DFT results

| Compound | Space group | Case | Method | Remark | Result | experiment |
|---|---|---|---|---|---|---|
| VTiO4 | No. 113 | (100) face, d_slab = 4.6 Å | PBEsol | - | ⟨d_NN⟩ 1.791 Å; slab thickness between the outermost nuclei 4.243 Å; minimum interatomic distance 1.765 Å | - |
| Mo3NaS3 | No. 176 | - | PBE | without LO-TO splitting | ω_max(Γ) 351 cm^-1 | - |
| TiNbO4 | Cmmm | (100) surface, 10.0 Å film | PBE | - | surface formation energy 0.8 J m⁻² | - |
| ordered KCl0.6Br0.4 | No. 166 | - | PBEsol | - | a 4.501 Å; cell parameter along the c axis 55.25 Å | - |
| ordered Zr0.75Ti0.25PdSn | No. 215 | - | r2SCAN | - | crystallographic density D_x 8.044 g/cm^3; ⟨d_NN⟩ 2.722 Å; a 6.319 Å; mean Ti–neighbor distance (4 nearest neighbors) 2.693 Å; mean Zr–neighbor distance (4 nearest neighbors) 2.751 Å | - |
| ReO3-type aluminium trifluoride | - | neutral F_{i} center, 32 atoms per supercell | BLYP+D3(BJ) | - | computed widest gap in the density of states around E_F 6.959 eV; computed HOMO-LUMO energy gap ΔE_HL 0.000 eV | undoped AlF3 (R-3c): band gap 11.0 eV (approximate value) |
| Al5GaAs6 | No. 8 | Pb_{Al} center (site 4 of 5), Pb doping level: 6.67% | r2SCAN | doubtful | total spin moment per cell 0.499 μ_B; maximum spin magnetic moment on a single atom 0.043 μ_B | - |
| BeLiAs | No. 129 | (100) face, d_slab = 11.3 Å | PET-MAD-S 1.6+D3(BJ) (machine-learned potential) | - | surface formation energy 0.9 J m⁻² | - |
| ordered GaSe0.5S0.5 | - | neutral V_{Se} center in a sheet, 32-atom supercell, elemental reference states | LDA | doubtful: it includes the strain energy of another functional's geometry | E_form 2.9 eV | - |
| InSc3YN5 | No. 44 | (010) face, d_slab = 4.6 Å | r2SCAN | - | CBM depth below vacuum 2.3 eV | - |
| ordered ZnS0.8Se0.2 | No. 160 | (11-20) face, d_slab = 3.9 Å | PW91 | - | CBM depth below vacuum 3.0 eV | - |
| GaIn5PAs5 | No. 156 | neutral As_{In} center (site 5 of 5), 36 atoms per supercell | PBEsol | doubtful | total spin moment per cell 0.101 μ_B; maximum spin magnetic moment on a single atom 0.011 μ_B | - |
| ordered In0.5Ga0.5Se | - | nanosheet | PBE | doubtful | valence band maximum below the vacuum level 6.0 eV | - |
| L12 Pt3V | - | Ta_{V} center, 1 out of 8 | r2SCAN | - | DOS within ~0.4 eV of E_F 0.761 states/eV per atom; electron spin polarization in an energy window around E_F 60.59 %; total spin moment per cell 10.35 μ_B; maximum spin magnetic moment on a single atom 1.789 μ_B | - |
| ordered In0.5Ga0.5P0.5Sb0.5 | No. 160 | - | LDA | - | DOS within ~0.4 eV of E_F 0.168 states/eV per atom | - |
| magnesium metasilicate | - | (100) slab, approximately 10 Å thick, indexed in the unit cell of the ordered structure | PBEsol | - | valence band maximum below the vacuum level 6.5 eV | - |
| AuBiO3 | No. 40 | (010) face, d_slab = 19.8 Å | PBEsol | - | ⟨d_NN⟩ 2.045 Å; slab thickness between the outermost nuclei 17.51 Å; minimum interatomic distance 1.941 Å | - |
| Al4CuIr | No. 97 | (100) face, d_slab = 6.1 Å | PBE | - | surface formation energy 1.5 J m⁻² | - |
| Pb3SSeTe | P3m1 | (11-20) surface, 4.3 Å film | HSE06@PBE | - | valence band maximum below the vacuum level 5.2 eV | - |
| ordered K0.75Rb0.25NaTe | No. 215 | - | PBEsol | - | volume per atom 39 Å3/atom | - |
| Ni2SbTe2 | P63/mmc | sheet, 1 layer | rev-vdW-DF2 | - | vacuum work function 4.9 eV | - |
| zinc-blende gadolinium(II) oxide | - | (110) face, d_slab = 7.6 Å | PBE | not the ground state | maximum spin magnetic moment on a single atom 6.771 μ_B | - |
| Pb2K | No. 227 | - | LDA | doubtful: the k-mesh, or the interpolation on it, may be too coarse | DOS within ~0.4 eV of E_F 0.403 states/eV per atom | - |
| MnCoN2 | No. 160 | (11-20) face, d_slab = 8.9 Å | PBEsol | doubtful | DOS within ~0.2 eV of E_F 0.577 states/eV per atom | - |
| stannite copper cadmium germanium selenide | No. 121 | neutral Ge_{Cu} center, 32-atom supercell, elemental reference states | MACE-MPA-0 (machine-learned potential) | - | E_form 1.2 eV | - |
| ordered Si0.625Ge0.375 | No. 215 | - | r2SCAN | - | formation energy 0.0 eV per atom | - |
| Pt2Li | No. 227 | Cd_{Li} center, 1 out of 8 | PBE | - | DOS within ~0.4 eV of E_F 0.391 states/eV per atom | - |
| ordered Ge0.125Si0.875 | No. 12 | neutral V_{Si} center (site 2 of 5), supercell of 32 atoms, under silicon-rich conditions | PBE | - | E_form 3.4 eV | - |
| In3P2As | No. 156 | (11-20) face, d_slab = 8.3 Å | PBE+D3 | - | valence band maximum below the vacuum level 5.1 eV | - |
| half-Heusler TiCoSb | F-43m | (110) surface, 8.3 Å film | PBEsol | doubtful: it includes the strain energy of another functional's geometry | surface formation energy 2.1 J m⁻² | - |
| PtSnZr2S8 | No. 12 | nanosheet, 2 ML | PBE0@PBE | - | valence band maximum below the vacuum level 7.4 eV | - |
| WTaS4 | No. 51 | nanosheet, 4 ML | optB88-vdW | - | DOS within ~0.2 eV of E_F 0.436 states/eV per atom | - |